DFT results

## Ge at the Σ13 (320)[001] symmetric tilt grain boundary in fcc Cu, one solute atom per 0.69 nm²
RPBE results
remark: the same calculation in r2SCAN missed its lab check
E_seg at the most favorable segregation site, relative to a substitutional site in bulk Cu (negative if bound): -0.22 eV